With DFT (r2SCAN), we obtain for WSiC2 (space group Cm) (-2.4% equibiaxial strain in (001)) a volume of 11.2 Å^3/atom.

Calculations on Cu2Al2SbPCl2 (space group C2) (-0.8% biaxial strain in the (100) plane) with DFT-PBE yield a longest Cu bond length in the first coordination shell of 2.183 angstrom and a perpendicular strain ε⊥ along the (100) normal of 0.846 %.

With PW91, we obtain for Mn2SeTe (space group P-6m2) (remark: doubtful) a DOS near EF (about ±0.2 eV) of 0.081 states/eV per atom.

Calculations on Hg2SSe (space group Cc) with DFT-PBEsol yield a volume of 27.2 Å^3/atom.